Computed values

BaSrAl4S4Se4 (C222) / mBJ / electron effective mass: 0.64 electron masses
La8CuSn2 (P-1), Sb substituting for Sn, 1 in 6 / BEEF-vdW / density of states within about 0.4 eV of the Fermi level: 1.278 states/eV per atom